Computed values

At the HSE06-D3(BJ)//r2SCAN+rVV10 with a ωB97M-V cluster correction level, the etch step (*Ge)(*GeH)2GeH + HCl(g) → (*Ge)(*GeH)GeHCl + *GeH2 (HCl breaking the Ge-Ge chain bond) on (110)-oriented germanium in which every top surface atom carries one H atom (1.36 nm² cell) (remark: not checked against measurements) shows an energy of adsorption before reaction (negative = favourable) of -0.14 eV and a product energy relative to the separated reactants of 0.34 eV.

According to RPBE//r2SCAN+rVV10, the removal of one surface atom as CuO(g) on copper (110) surface, bare before adsorption, with 11.2 × 10¹⁴ O atoms/cm² adsorbed (0.72 nm² cell) (remark: not checked against measurements; a rebuilt layer, which a real surface needn't reach; an upper bound; r2SCAN+rVV10's magnetism here may be an artefact) has a minimum removal energy over the sites sampled, any ligands coming from the surface of 4.65 eV.

At the GGA-PBEsol level, randomly distributed substitutional Al on Ca sites in Al4Ca (I4/mmm) (6.0 per 100 lattice sites, or 30% of the Ca sites) (remark: the lattice partly rebuilt itself on relaxing; a cell changed shape, which a film might not allow) shows a minimum Ca–Ca nearest-neighbor distance of 3.78 Å, a shortest Ca–Al distance of 3.05 Å and a minimum Al–Al nearest-neighbor distance of 2.50 Å.

At the r2SCAN-D4//ωB97X-D3(BJ) level, the gas-phase dissociative electron attachment e⁻ + InMeF(dmp) → InF(dmp) + CH3⁻ (dmp: 3-dimethylaminopropyl) (remark: not checked against measurements) shows a thermodynamic threshold energy at 0 K of 2.58 eV.

According to GGA-PBEsol, interstitial B at the metastable form of the coincidence interface of Al-terminated θ-CuAl2(001) with Ta-terminated WC-type TaN(0001) (one solute atom per 1.08 nm², matched at 3:15 surface cells, rotated by 15°, TaN strained by 0.1% and -3.7%) (remark: the same calculation in r2SCAN missed its lab check; an idealized interface, with no sites tried inside the TaN; the clean interface may be only metastable; the fracture surfaces are metastable; the conductor would break within itself first) has a Rice-Wang change in work of separation per solute atom, solute on the CuAl2 fracture surface (negative if embrittling) of 0.65 eV.

According to ωB97M-V//r2SCAN+rVV10, Ge2H6 adsorbed on dimerized (100) face of Si0.5Ge0.5 (2×1 reconstruction, every dimer atom singly Cl-terminated) (1.22 nm² cell) (remark: not checked against measurements; a lower, reacted state exists; one random arrangement of the alloy) has an adsorption energy of the intact molecule, negative when bound of -0.29 eV.

According to r²SCAN, (110) surface of CsCl-type IrAl after random deposition of 4.0 Cl atoms per nm² and annealing (mean of 2 samples, 101 Å² surface cell) has a mean interatomic distance of bonded Al–Cl pairs linking added atoms and substrate of 2.46 Å and a mean interatomic distance of bonded Ir–Cl pairs linking added atoms and substrate of 2.50 Å.

At the r²SCAN level, S substituting for Si at the metastable form of the coincidence interface of C54 TiSi2(001) with N-terminated wurtzite AlN(000-1) (one solute atom per 0.79 nm², matched at 4:9 surface cells, rotated by 0.1°, AlN strained by 2.5% and 1.9%, with a the shortest axis and c the longest) (remark: this method missed its lab check; an idealized interface, with no sites tried inside the AlN; the clean interface may be only metastable; the conductor would break within itself first) shows a Rice-Wang change in work of separation per solute atom, solute on the TiSi2 fracture surface (negative if embrittling) of -1.73 eV and a segregation-induced change in W_sep per unit area (solute staying on the TiSi2 fracture surface) of -0.35 J/m^2.

At the optB88-vdW//r2SCAN+rVV10 level, the reaction RuCp2 → Ru(C5H5)* + C5H5* (RuCp2 = bis(cyclopentadienyl)ruthenium) on a-Ta2O5 with a surface OH coverage of 4.7 per nm² (1.27 nm² cell) (remark: not checked against measurements; one patch of a glass that a learned potential made; the slab has a lower form) shows an adsorbed-product state energy with respect to the isolated reactants of 0.81 eV.

At the r2SCAN+rVV10 level, (Sr, Hf)-codoped w-AlN with Sr on 25% and Hf on 25% of cation sites (stress-free, one quasi-random Al24Sr12Hf12N48 cell) shows a κ⊥ (static, perpendicular to c, fixed strain) of 11.96 and a static dielectric constant along c at fixed strain of 14.80.

According to r2SCAN-D4/SMD//B3LYP-D4, the aqueous reaction H2O2 + H14Si9 (SMILES [SiH2]1[SiH]2[SiH2][SiH]3[SiH2][SiH]1[SiH2][SiH]3[SiH2]2) → H2O + H14OSi9 (SMILES O[Si]12[SiH2][SiH]3[SiH2][SiH]([SiH2][SiH]1[SiH2]3)[SiH2]2) (undissociated molecules at 1 mol/L in pure water, no explicit solvent) (remark: checked against only a few measurements) has a reaction Gibbs energy ΔrG at 25 °C of -391.5 kJ/mol.

According to LAK on r2SCAN geometries, C-doped SiGe (F-43m, 3.7×10²⁰ cm⁻³, 1.56% of Si sites substituted) (ordered alloy, periodic array of neutral dopants, at the undoped r2SCAN lattice, no spin-orbit coupling) (remark: not checked against measurements) has a no. of free carriers per dopant (host conduction or valence band) of 0.00.

At the ωB97M-V//PBE0-D3(BJ) level, the gas-phase reaction WOF4 + H2 → W(O)HF3 + HF (remark: not checked against measurements) shows a heat of reaction at 298 K (ΔH, negative if exothermic) of 118.1 kJ/mol, a reaction Gibbs energy, ΔrG, at T = 298 K and p = 1 bar of 107 kJ/mol, a reaction Gibbs energy, ΔrG, at T = 500 K and p = 1 bar of 99 kJ/mol and a reaction Gibbs energy, ΔrG, at T = 700 K and p = 1 bar of 92 kJ/mol.

At the r²SCAN level, a free-standing (110) slab, 0.95 nm thick, of Ir (Fm-3m) (7 atomic layers) shows a relaxed d_1,2 (top layer = 1) of 1.170 Å, a relaxed d_2,3 (top layer = 1) of 1.460 Å and a relaxed d_3,4 (top layer = 1) of 1.323 Å.

According to r2SCAN-D4/SMD//B3LYP-D4 with no outer waters, the reaction [Ti(OH)4(H2O)2] + C3H7NO2 ⇌ [Ti(C3H6NO2)(OH)3(H2O)] + 2 H2O in aqueous solution (ligand, in any protonation state: β-alaninate) (remark: not checked against measurements, and ωB97M-V/SMD's mean absolute error on binding constants is 8.1 log units) has a decimal logarithm of the equilibrium constant K at 25 °C of 3.8.

At the ωB97X-D3(BJ) level, gaseous Rh(MeCp)2⁻ (triplet, anion of: bis(methylcyclopentadienyl)rhodium) (remark: a ground state's spin is unsure) shows a vibrational zero-point energy of 5.960 eV.

According to CCSD(T)//ωB97X-D3(BJ), the gas-phase dissociative electron attachment e⁻ + SiF3(SMe) → SiF3⁻ + SMe (remark: not checked against measurements) has a thermodynamic threshold energy at 0 K of 1.64 eV.

According to ωB97M-V//PBE0-D3(BJ) in PySCF, the gas-phase reaction Si(SiH3)Cl3 → SiCl3 + SiH3 has a bond dissociation enthalpy (BDE) at 298 K of 327.9 kJ/mol.

At the ωB97M-V//r2SCAN+rVV10 level, the reaction Cl* + aniline → NHPh* + HCl on β-Si3N4(0001) covered with Cl (6.0 nm⁻²) and NH (6.0 nm⁻²) (1.50 nm² cell) (remark: r2SCAN+rVV10 missed its lab check on barriers) shows an ETS − EIS, with the adsorbed state as initial state (IS) of 1.75 eV and an apparent activation energy relative to the separated reactants of 1.29 eV.

At the HSE06 (partly with r2SCAN force constants) + T-matrix and Boltzmann transport level, gold incorporated on the carbon sublattice in 3C-SiC (F-43m) (charge +3, no free-carrier scattering, 1e20 defects/cm³) (remark: the same calculation in r2SCAN missed its lab check on dopants that give free carriers; the defect's scattering is probably a little low; from a small supercell, whose images affect the defect strongly) shows an avg. phonon-defect scattering rate (ΔIFC only, f = 2 THz) of 0.23 ns⁻¹, an avg. phonon-defect scattering rate (ΔIFC only, f = 3 THz) of 1.5 ns⁻¹, an avg. phonon-defect scattering rate (ΔIFC only, f = 4 THz) of 11 ns⁻¹, an avg. phonon-defect scattering rate (ΔIFC only, f = 6 THz) of 89 ns⁻¹, an avg. phonon-defect scattering rate (ΔIFC only, f = 8 THz) of 110 ns⁻¹ and an avg. phonon-defect scattering rate (ΔIFC only, f = 12 THz) of 110 ns⁻¹.

At the rev-vdW-DF2 on r2SCAN+rVV10 geometries level, the reaction Si-CH3 + H2O → Si-OH + CH4 of one molecule with one Si-CH3 bond in hydrogenated amorphous silicon carbonitride (a-SiCN:H, 39 at.% H, Si36N22C28H54 cell) (at one 1.85 Å bond picked for a low product, with the attacked Si bonded to 2 N and 2 C, and the leaving C to 3 H and 1 Si at angles of 108°, 110° and 114° to the bond) (remark: barely checked against measurements; the glass is a bond-switching model; probably about 0.2 eV too low, to judge by coupled cluster on molecules) shows a reaction barrier measured from the free molecule and the empty glass of 2.54 eV and a ΔE‡ relative to the molecule's lowest minimum beside the bond of 2.91 eV.

At the rev-vdW-DF2 level, TaNBr3 adsorbed on N-terminated ε-TaN(10-11) shows a Bader charge on the adsorbate (net) of -0.96 e, a work function shift on adsorption at 1 adsorbate per 1.12 nm² of 0.51 eV and a highest harmonic vibrational frequency of the adsorbate of 828 cm⁻¹.

According to HSE06 on r2SCAN+rVV10 geometries, ZrO2 (polar orthorhombic Pca2₁) doped with Mg on 3.12% of the cation sublattice and charge-balanced by vacancies on 1.56% of O sites (clamped to the polar phase's (001) plane at -3% biaxial strain, in its own lowest orientation, one quasi-random Zr31MgO63 cell) (remark: not checked against measurements) has a theoretical electronic band gap (counting any defect levels) of 5.20 eV.

According to LDA, the 4-formula-unit SrTiO3 perovskite supercell with 1 La substituted for Sr and 1 Al for Ti (lowest arrangement found, (001) film clamped to the lattice of SrMoO3, space group P1, pseudocubic axes a ≤ b, single domain at 0 K and fixed strain) (remark: the same calculation in r2SCAN+rVV10 missed its lab check; for one orientation of the dopants; the cell is polar, so this may be a frozen ferroelectric's response; omits the quantum motion that keeps real SrTiO3 non-polar) has a through-thickness large-signal dielectric constant κ for a ±1 MV/cm field swing of 46.6, an out-of-plane ΔP at 1 MV/cm (stiffer polarity) of 4.01 μC/cm² and an out-of-plane energy storage density at 1 MV/cm (stiffer polarity) of 1.99 J/cm³.